Crystal, Space group, Functional, Result
monoclinic AgMnV2O7, C2, r2SCAN+U, "electrons per atom (filled shells, Ag 4d) 9.8; band centre from the valence band top (filled shells, Ag 4d) -1.77 eV; electrons per atom (filled shells, Mn 3d) 4.8; band centre from the valence band top (filled shells, Mn 3d) -4.16 eV; electrons per atom (filled shells, V 3d) 2.9; band centre from the valence band top (filled shells, V 3d) -4.51 eV"
monoclinic C4H3N2O3PZn, P21/c, r2SCAN+rVV10, "electrons per atom (filled shells, O 2p) 5.1; band centre from the valence band top (filled shells, O 2p) -2.75 eV; electrons per atom (filled shells, N 2p) 3.6; band centre from the valence band top (filled shells, N 2p) -4.77 eV; electrons per atom (filled shells, H 1s) 0.7; band centre from the valence band top (filled shells, H 1s) -6.29 eV"
monoclinic (NH4)2PdCl6 (ammonium hexachloropalladate), P21/c, r2SCAN+rVV10, "electrons per atom (filled shells, N 2p) 4.2; band centre from the valence band top (filled shells, N 2p) -7.28 eV; electrons per atom (filled shells, H 1s) 0.5; band centre from the valence band top (filled shells, H 1s) -7.28 eV; electrons per atom (filled shells, Pd 4d) 8.2; band centre from the valence band top (filled shells, Pd 4d) -3.46 eV"
Mn2P5O16, P2/c, r2SCAN+U, "electrons per atom (filled shells, Mn 3d) 4.8; band centre from the valence band top (filled shells, Mn 3d) -4.75 eV; electrons per atom (filled shells, P 3p) 1.0; band centre from the valence band top (filled shells, P 3p) -6.72 eV; electrons per atom (filled shells, O 2p) 4.9; band centre from the valence band top (filled shells, O 2p) -4.35 eV"
orthorhombic BaIn4Te7, Pmn21, r2SCAN+rVV10, "electrons per atom (filled shells, Ba 5p) 6.0; band centre from the valence band top (filled shells, Ba 5p) -13.73 eV; electrons per atom (filled shells, In 5s) 1.1; band centre from the valence band top (filled shells, In 5s) -5.88 eV; electrons per atom (filled shells, In 5p) 1.8; electrons per atom (filled shells, Te 5s) 1.7"
hexagonal Hf2FeAl3, P63/mmc, r2SCAN, "electrons per atom (filled shells, Hf 5d) 3.1; band centre from the Fermi level (filled shells, Hf 5d) -1.87 eV; electrons per atom (filled shells, Fe 3d) 6.8; band centre from the Fermi level (filled shells, Fe 3d) -2.36 eV; electrons per atom (filled shells, Al 3p) 2.4; band centre from the Fermi level (filled shells, Al 3p) -3.44 eV"
rhombohedral KLi2AcI6, R3, r2SCAN+rVV10, "electrons per atom (filled shells, K 3p) 6.0; band centre from the valence band top (filled shells, K 3p) -12.54 eV; electrons per atom (filled shells, Ac 6d) 1.7; electrons per atom (filled shells, Ac 5f) 0.5; band centre from the valence band top (filled shells, Ac 5f) -1.96 eV; electrons per atom (filled shells, I 5p) 5.5"
trigonal ordered Rb1.5K0.5LiBi, P3m1, r2SCAN+rVV10, "electrons per atom (filled shells, Rb 4p) 6.0; band centre from the valence band top (filled shells, Rb 4p) -12.18 eV; electrons per atom (filled shells, K 3p) 6.0; band centre from the valence band top (filled shells, K 3p) -14.98 eV; electrons per atom (filled shells, Bi 6s) 1.8; band centre from the valence band top (filled shells, Bi 6s) -9.23 eV"
orthorhombic Ti5Bi2As2, Cmce, r2SCAN, "electrons per atom (filled shells, Ti 3d) 3.0; band centre from the Fermi level (filled shells, Ti 3d) -1.85 eV; electrons per atom (filled shells, Bi 6s) 1.7; band centre from the Fermi level (filled shells, Bi 6s) -11.59 eV; electrons per atom (filled shells, Bi 6p) 3.8; band centre from the Fermi level (filled shells, Bi 6p) -3.22 eV"
Sc6AlTe2, P-62m, r2SCAN, "electrons per atom (filled shells, Te 5p) 4.6; band centre from the Fermi level (filled shells, Te 5p) -4.63 eV"
orthorhombic TaMnSi, Pnma, r2SCAN, "electrons per atom (filled shells, Ta 5d) 4.2; band centre from the Fermi level (filled shells, Ta 5d) -2.86 eV; electrons per atom (filled shells, Mn 3d) 5.9; band centre from the Fermi level (filled shells, Mn 3d) -2.30 eV; electrons per atom (filled shells, Si 3p) 3.1; band centre from the Fermi level (filled shells, Si 3p) -4.11 eV"
orthorhombic Gd3SbO7, Cmcm, r2SCAN, "electrons per atom (filled shells, Sb 5p) 1.1; band centre from the valence band top (filled shells, Sb 5p) -4.70 eV; electrons per atom (filled shells, O 2p) 4.9; band centre from the valence band top (filled shells, O 2p) -2.18 eV"
BaSr8, C2/m, r2SCAN, "electrons per atom (filled shells, Ba 5p) 6.0; band centre from the Fermi level (filled shells, Ba 5p) -14.62 eV"
monoclinic K2Sb4S7, C2/c, r2SCAN+rVV10, "electrons per atom (filled shells, K 3p) 6.0; band centre from the valence band top (filled shells, K 3p) -13.06 eV; electrons per atom (filled shells, Sb 5s) 1.8; band centre from the valence band top (filled shells, Sb 5s) -8.14 eV; electrons per atom (filled shells, Sb 5p) 2.5; electrons per atom (filled shells, S 3p) 4.7"
Pd6Au2In, C2/m, r2SCAN, "electrons per atom (filled shells, Pd 4d) 9.4; band centre from the Fermi level (filled shells, Pd 4d) -2.28 eV; electrons per atom (filled shells, Au 5d) 9.7; band centre from the Fermi level (filled shells, Au 5d) -4.18 eV; electrons per atom (filled shells, In 5s) 1.1; band centre from the Fermi level (filled shells, In 5s) -6.37 eV"
monoclinic Ta6TeSe2, C2/m, r2SCAN+rVV10, "electrons per atom (filled shells, Se 4p) 4.4; band centre from the Fermi level (filled shells, Se 4p) -5.08 eV"
tetragonal Ta3Mo3N4, P4mm, r2SCAN, "electrons per atom (filled shells, Ta 5d) 3.3; band centre from the Fermi level (filled shells, Ta 5d) -4.18 eV; electrons per atom (filled shells, Mo 4d) 4.9; band centre from the Fermi level (filled shells, Mo 4d) -3.04 eV; electrons per atom (filled shells, N 2p) 4.1; band centre from the Fermi level (filled shells, N 2p) -6.17 eV"
trigonal Au4In2AlSn3, P3m1, r2SCAN, "electrons per atom (filled shells, Au 5d) 9.6; band centre from the Fermi level (filled shells, Au 5d) -5.42 eV; electrons per atom (filled shells, In 5s) 1.3; band centre from the Fermi level (filled shells, In 5s) -5.67 eV; electrons per atom (filled shells, In 5p) 2.0; band centre from the Fermi level (filled shells, In 5p) -4.01 eV"
tetragonal Co4PtIn5, P4/mmm, r2SCAN, "electrons per atom (filled shells, In 5p) 2.3; band centre from the Fermi level (filled shells, In 5p) -4.20 eV"
monoclinic Ni2Pt3O8, C2/m, r2SCAN+U, "electrons per atom (filled shells, Ni 3d) 8.2; band centre from the valence band top (filled shells, Ni 3d) -3.77 eV; electrons per atom (filled shells, Pt 5d) 7.6; band centre from the valence band top (filled shells, Pt 5d) -4.12 eV; electrons per atom (filled shells, O 2p) 4.9; band centre from the valence band top (filled shells, O 2p) -4.43 eV"
monoclinic Na2SrP2S6·8H2O, C2/c, r2SCAN+rVV10, "electrons per atom (filled shells, H 1s) 0.4; band centre from the valence band top (filled shells, H 1s) -7.61 eV; electrons per atom (filled shells, P 3p) 2.1; band centre from the valence band top (filled shells, P 3p) -4.35 eV; electrons per atom (filled shells, O 2p) 5.0; band centre from the valence band top (filled shells, O 2p) -4.88 eV"
rhombohedral Au3InSn3, R-3, r2SCAN, "electrons per atom (filled shells, Au 5d) 9.6; band centre from the Fermi level (filled shells, Au 5d) -5.09 eV; electrons per atom (filled shells, In 5s) 1.4; band centre from the Fermi level (filled shells, In 5s) -5.36 eV; electrons per atom (filled shells, In 5p) 2.0; band centre from the Fermi level (filled shells, In 5p) -4.09 eV"
orthorhombic Ti3NbZn4, Pmmm, r2SCAN, "electrons per atom (filled shells, Ti 3d) 3.2; band centre from the Fermi level (filled shells, Ti 3d) -1.55 eV; electrons per atom (filled shells, Nb 4d) 4.9; band centre from the Fermi level (filled shells, Nb 4d) -2.07 eV; electrons per atom (filled shells, Zn 3d) 9.9; band centre from the Fermi level (filled shells, Zn 3d) -7.48 eV"
SrCaAu2Al2, P-3m1, r2SCAN, "electrons per atom (filled shells, Au 5d) 9.7; band centre from the Fermi level (filled shells, Au 5d) -4.97 eV; electrons per atom (filled shells, Al 3p) 2.7; band centre from the Fermi level (filled shells, Al 3p) -2.13 eV"
tetragonal Ir8Pd, I4/mmm, r2SCAN, "electrons per atom (filled shells, Pd 4d) 9.1; band centre from the Fermi level (filled shells, Pd 4d) -3.92 eV; electrons per atom (filled shells, Ir 5d) 7.8; band centre from the Fermi level (filled shells, Ir 5d) -3.95 eV"
orthorhombic Ti6NbSb, Amm2, r2SCAN, "electrons per atom (filled shells, Sb 5p) 3.8; band centre from the Fermi level (filled shells, Sb 5p) -4.05 eV"
MgFeAlO4, P4122, r2SCAN+U, "electrons per atom (filled shells, Fe 3d) 5.7; band centre from the valence band top (filled shells, Fe 3d) -5.16 eV; electrons per atom (filled shells, Al 3p) 0.7; band centre from the valence band top (filled shells, Al 3p) -3.72 eV; electrons per atom (filled shells, O 2p) 5.3; band centre from the valence band top (filled shells, O 2p) -2.31 eV"
Pd6Cu5S, Immm, r2SCAN, "electrons per atom (filled shells, Pd 4d) 9.4; band centre from the Fermi level (filled shells, Pd 4d) -2.94 eV; electrons per atom (filled shells, Cu 3d) 9.8; band centre from the Fermi level (filled shells, Cu 3d) -2.20 eV; electrons per atom (filled shells, S 3p) 4.3; band centre from the Fermi level (filled shells, S 3p) -5.99 eV"
orthorhombic K4EuSi3O9, Ama2, r2SCAN, "electrons per atom (filled shells, Si 3p) 0.9; band centre from the valence band top (filled shells, Si 3p) -8.30 eV; electrons per atom (filled shells, O 2p) 4.9; band centre from the valence band top (filled shells, O 2p) -6.67 eV"
tetragonal HfMnSi, P4/nmm, r2SCAN, "electrons per atom (filled shells, Hf 5d) 3.2; band centre from the Fermi level (filled shells, Hf 5d) -2.32 eV; electrons per atom (filled shells, Mn 3d) 5.9; band centre from the Fermi level (filled shells, Mn 3d) -2.13 eV; electrons per atom (filled shells, Si 3p) 3.2; band centre from the Fermi level (filled shells, Si 3p) -3.38 eV"
orthorhombic Sr2MnAlSe5, Cmc21, r2SCAN+rVV10, "electrons per atom (filled shells, Mn 3d) 5.3; band centre from the Fermi level (filled shells, Mn 3d) -3.32 eV; electrons per atom (filled shells, Al 3p) 1.7; electrons per atom (filled shells, Se 4p) 5.0; band centre from the Fermi level (filled shells, Se 4p) -2.47 eV"
NaIn3Cl4, Pmn21, r2SCAN+rVV10, "electrons per atom (filled shells, In 5s) 1.7; band centre from the valence band top (filled shells, In 5s) -3.13 eV; electrons per atom (filled shells, In 5p) 1.0; electrons per atom (filled shells, Cl 3p) 5.5; band centre from the valence band top (filled shells, Cl 3p) -3.56 eV"